Calculated properties

compound	system	functional	remark	result
Ir(acac)3 adsorbed on Ir(211) precovered with 5.5 CH3 per nm²	1.82 nm² cell, acac: acetylacetonate	optB88-vdW//rev-vdW-DF2	the same calculation in rev-vdW-DF2 missed its lab check on clean surfaces	chemisorption or physisorption energy (negative if bound) -1.34 eV; adsorption energy penalty vs. the clean surface (positive = weaker binding) 1.98 eV
H2 adsorbed on Si-terminated C54-TiSi2(111) precovered with 17.6 H per nm²	1.36 nm² cell	optB88-vdW//rev-vdW-DF2	the same calculation in rev-vdW-DF2 missed its lab check on clean surfaces; the surface itself rearranges; the layer has a lower arrangement that the search missed; the search may have missed a lower arrangement of the layer; may include a further rebuilding of the surface	chemisorption or physisorption energy (negative if bound) -0.07 eV; adsorption energy penalty vs. the clean surface (positive = weaker binding) 0.00 eV
SiH3Cl adsorbed on Si-terminated CoSi2(111) precovered with 1.3 iPr-amd per nm²	1.49 nm² cell, iPr-amd: N,N'-diisopropylacetamidinate	rev-vdW-DF2	this method missed its lab check on clean surfaces	chemisorption or physisorption energy (negative if bound) -0.38 eV
N2H4 on Mo(321) with 3.0 preadsorbed (CH3)3CN per nm²	simulation cell of 1.67 nm² in the surface plane	r2SCAN+rVV10//rev-vdW-DF2	the same calculation in rev-vdW-DF2 missed its lab check on clean surfaces; the layer has a lower arrangement that the search missed; the search may have missed a lower arrangement of the layer	chemisorption or physisorption energy (negative if bound) -1.79 eV
Al(C2H5)3(ads) on Al3Ti(110) (Al-term., 7.1 CH3/nm² preadsorbed)	simulation cell of 1.4 nm² in the surface plane	RPBE//rev-vdW-DF2	the same calculation in rev-vdW-DF2 missed its lab check on clean surfaces; it may split as it lands; the layer has a lower arrangement that the search missed; the search may have missed a lower arrangement of the layer; the layer is metastable	chemisorption or physisorption energy (negative if bound) 0.33 eV
F2 adsorbed on bare rutile TiO2(110)	coverage 0.87 per nm², intact	HSE06-D3//r2SCAN+rVV10	not checked against measurements; depends on the slab's thickness; at best metastable, as a reacted form is lower in r2SCAN+rVV10	E_slab+ads − E_slab − E_ads,free -0.05 eV
HNMe2 adsorbed on Ge(100)-(2×1), with one SH and one H on each dimer, and every SH on the same side of the row	coverage 0.78 per nm², intact	r2SCAN+rVV10	not checked against measurements; at best metastable, as a reacted form is lower in r2SCAN+rVV10	E_slab+ads − E_slab − E_ads,free -0.43 eV
BF3 adsorbed on bare InP(110)	coverage 0.68 per nm², intact	rev-vdW-DF2//r2SCAN+rVV10	the same calculation in r2SCAN+rVV10 missed its lab check	E_slab+ads − E_slab − E_ads,free -0.69 eV
HCOOH adsorbed on Ru(10-15) precovered with 1.8 acac per nm²	1.69 nm² cell, acac: acetylacetonate	optB88-vdW//rev-vdW-DF2	the same calculation in rev-vdW-DF2 missed its lab check on clean surfaces	chemisorption or physisorption energy (negative if bound) -1.47 eV
EtSH adsorbed on GaAs(110), with one OH on each top Ga and one H on each top As	adsorbed as the whole molecule, 0.74 per square nanometre	ωB97M-V//r2SCAN+rVV10	not checked against measurements; the surface is metastable, as it has a lower form; at best metastable, as a reacted form is lower in r2SCAN+rVV10	E_slab+ads − E_slab − E_ads,free -0.53 eV
BCl3 adsorbed on Si(111) with monolayer OH termination of the top Si atoms	adsorbed as the whole molecule, 0.87 per square nanometre	rev-vdW-DF2//r2SCAN+rVV10	not checked against measurements; an idealized termination; a bond of the surface opens	E_slab+ads − E_slab − E_ads,free -1.01 eV
H2 adsorbate on Al-terminated Al3Ta(110) bearing 8.6 Cl atoms nm⁻²	simulation cell of 1.4 nm² in the surface plane	rev-vdW-DF2	this method missed its lab check on clean surfaces; the surface itself rearranges; the layer has a lower arrangement that the search missed; may include a further rebuilding of the surface	chemisorption or physisorption energy (negative if bound) -0.07 eV; adsorption energy penalty vs. the clean surface (positive = weaker binding) -0.01 eV
trisilylamine adsorbed on bare monoclinic HfO2(001)	adsorbed as the whole molecule, 0.95 per square nanometre	RPBE-D3//r2SCAN+rVV10	not checked against measurements; the surface is metastable, as it has a lower form; at best metastable, as a reacted form is lower in r2SCAN+rVV10; a bond of the surface opens	E_slab+ads − E_slab − E_ads,free -1.47 eV
NO adsorbed on the fluorinated wurtzite ZnO(10-10) surface with a surface F density of 11.9 nm⁻²	adsorbed as the whole molecule, 0.75 per square nanometre	RPBE-D3//r2SCAN+rVV10	not checked against measurements; the gap nearly closes, so it's sensitive to the cell and method; the surface is metastable, as it has a lower form	E_slab+ads − E_slab − E_ads,free -0.24 eV
SiH2(NHtBu)2 adsorbed on fluorinated bixbyite In2O3(111), with 3.4 bridging F per nm²	coverage 0.56 per nm², intact	HSE06-D3//r2SCAN+rVV10	not checked against measurements; at best metastable, as a reacted form is lower in r2SCAN+rVV10	E_slab+ads − E_slab − E_ads,free -2.23 eV
Rh(EtCp)(chd) adsorbed on Rh(211) precovered with 11.2 H per nm²	1.78 nm² cell, chd: 1,3-cyclohexadiene	rev-vdW-DF2	this method missed its lab check on clean surfaces	chemisorption or physisorption energy (negative if bound) -2.86 eV
AlCl3* on Al/Ni-terminated NiAl(110) bearing 2.4 pre-adsorbed 1-dimethylamino-2-propoxide (dmap) ligands per nm²	1.64 nm² cell, dmap: 1-dimethylamino-2-propoxide	r2SCAN+rVV10//rev-vdW-DF2	the same calculation in rev-vdW-DF2 missed its lab check on clean surfaces; the layer has a lower arrangement that the search missed	chemisorption or physisorption energy (negative if bound) -2.21 eV
N2O adsorbed on bare bixbyite Y2O3(111)	coverage 0.52 per nm², intact	HSE06-D3//r2SCAN+rVV10	-	E_slab+ads − E_slab − E_ads,free -0.53 eV
ZrCl4 adsorbed on a bare TaC(100) slab	adsorbed as the whole molecule, 0.78 per square nanometre	r2SCAN+rVV10	this method missed its lab check	E_slab+ads − E_slab − E_ads,free -4.28 eV
CH3 adsorbed on Al-terminated θ-CuAl2(001) precovered with 2.2 Me-amd per nm²	1.83 nm² cell, Me-amd: N,N'-dimethylacetamidinate	RPBE//rev-vdW-DF2	the same calculation in rev-vdW-DF2 missed its lab check on clean surfaces; the layer has a lower arrangement that the search missed	chemisorption or physisorption energy (negative if bound) -1.75 eV
Co(CO)4(ads) on (Al,Co)-terminated CoAl(110) with CO(ads) already present at 4.4 nm⁻²	simulation cell of 0.91 nm² in the surface plane	rev-vdW-DF2	this method missed its lab check on clean surfaces; an adsorbed state may be short-lived; it may split as it lands	chemisorption or physisorption energy (negative if bound) -3.54 eV; adsorption energy penalty vs. the clean surface (positive = weaker binding) 0.36 eV
Al(N(CH3)2)2(Me-amd) adsorbed on Al/Cu-terminated η2-CuAl(001) (axes b < c < a)	Me-amd: N,N'-dimethylacetamidinate	r2SCAN+rVV10//rev-vdW-DF2	the same calculation in rev-vdW-DF2 missed its lab check	chemisorption or physisorption energy (negative if bound) -3.36 eV; formation energy taking Al(s), CH4(g), NH3(g) and H2(g) as the reference states 4.40 eV
CH3CHCHN(CH3)CH3 adsorbed on Al-terminated Ni2Al3(10-11)	-	r2SCAN+rVV10//rev-vdW-DF2	the same calculation in rev-vdW-DF2 missed its lab check	chemisorption or physisorption energy (negative if bound) -2.36 eV; formation energy referenced to gas-phase CH4, NH3 and H2 3.28 eV
Ta(NMe2)5 adsorbed on GaN(0001), with OH on three in four of the top Ga atoms and H2O on the rest	adsorbed as the whole molecule, 0.95 per square nanometre	r2SCAN+rVV10	not checked against measurements; the slab has an unscreened polarization field; the surface is metastable, as it has a lower form	E_slab+ads − E_slab − E_ads,free -0.83 eV
CH3NC(CH3)NCH2 adsorbed on Ni/Si-terminated NiSi(010) (axes b < a < c)	-	rev-vdW-DF2	this method missed its lab check	chemisorption or physisorption energy (negative if bound) -3.85 eV; formation energy referenced to gas-phase CH4, NH3 and H2 2.29 eV
NH2 at the α-quartz SiO2(0001) surface, F density 9.7 per nm²	adsorbed as the whole molecule, 0.70 per square nanometre	ωB97M-V//r2SCAN+rVV10	not checked against measurements	E_slab+ads − E_slab − E_ads,free -0.37 eV
adsorbed MoBr3 on the Si-terminated (110) surface of Mo3Si at a preadsorbed Si coverage of 17.7 atoms nm⁻²	simulation cell of 1.35 nm² in the surface plane	RPBE//rev-vdW-DF2	the same calculation in rev-vdW-DF2 missed its lab check on clean surfaces; the surface itself rearranges; an adsorbed state may be short-lived; the search may have missed a lower arrangement of the layer	chemisorption or physisorption energy (negative if bound) -2.80 eV; adsorption energy penalty vs. the clean surface (positive = weaker binding) -0.02 eV
N* on clean Cu(110)	0.93/nm² coverage	r2SCAN+rVV10	this method missed its lab check	E_slab+ads − E_slab − E_ads,free -4.07 eV; E(adsorbate/surface) − E(surface) − ½E(N2) 0.72 eV
RuCp2 adsorbed on bare Si0.5Ge0.5(100), with buckled dimers (p(2×2))	adsorbed as the whole molecule, 0.82 per square nanometre	r2SCAN+rVV10	this method missed its lab check; partly dissociated, with a bond stretched by over 18%; one random arrangement of the alloy	E_slab+ads − E_slab − E_ads,free -1.94 eV
TiCl3 adsorbed on the Si/Ti-terminated Ti5Si3(0001) surface	-	r2SCAN+rVV10//rev-vdW-DF2	the same calculation in rev-vdW-DF2 missed its lab check; run without spin, with rev-vdW-DF2's change with spin added; the program warned about an electronic state	chemisorption or physisorption energy (negative if bound) -4.35 eV; formation energy relative to Ti(s), HCl(g) and H2(g) -7.39 eV
SiCl4* on Si-terminated tetragonal WSi2(112) with Cl* preadsorbed at 4.8 nm⁻²	simulation cell of 1.24 nm² in the surface plane	RPBE//rev-vdW-DF2	the same calculation in rev-vdW-DF2 missed its lab check on clean surfaces	chemisorption or physisorption energy (negative if bound) 0.17 eV; adsorption energy penalty vs. the clean surface (positive = weaker binding) -0.06 eV
cyclo[CH2CH2CH2CH2CH2]* on Sc/Si-terminated ScSi (010) (cell axes c < a < b)	-	r2SCAN+rVV10//rev-vdW-DF2	the same calculation in rev-vdW-DF2 missed its lab check	chemisorption or physisorption energy (negative if bound) -0.61 eV; formation energy with CH4(g) and H2(g) as reference states 3.32 eV